Calculated properties

Formula	System	Theory	Remark	¹⁷O NMR quadrupolar coupling parameter C_Q [MHz]
amorphous InGaZnO4 of low density (4.75 g/cm³)	O atom (bonded to 2 In and 1 Ga; 3.06 Å from the defect) at interstitial H (charge -1; as a hydroxyl; nearest metals Zn at 2.4 Å, In at 2.5 Å, Zn at 2.5 Å, Zn at 2.9 Å and Ga at 3.1 Å)	HSE06 on r²SCAN geometries	such values missed their lab check; a learned potential made the glass; metals trap two of the electrons, and in HSE06 such forms are almost never as stable as charge +1	5.23